Computed values

| Formula | Symmetry | Case | Method | Remark | ⁷³Ge Fermi contact hyperfine interaction [MHz] | ⁷³Ge anisotropic hf coupling A_aniso (A∥ = A_iso + 2A_aniso) [MHz] |
|---|---|---|---|---|---|---|
| diamond-cubic Ge | - | H_i defect, at the measured lattice, charge 0, spin 1/2, about D3d symmetry, nucleus: Ge with 1 H at 1.68 Å and 3 Ge at 2.41 to 2.42 Å, with the most spin, mean of 2 alike | r2SCAN on HSE06 geometries | this charge is never the stable one; probably depends on the cell's size; the isotropic part lacks core polarization | -52.5 | -8.35 |
| rutile GeO2 | P42/mnm | Cu on Ge's site, charge -2, spin 1/2, about C2h symmetry, nucleus: Ge with 6 O at 1.79 to 1.93 Å, 3.44 Å from the atom with the most spin, mean of 4 alike | r2SCAN on HSE06 geometries | the isotropic part lacks core polarization | 7.03 | -0.07 |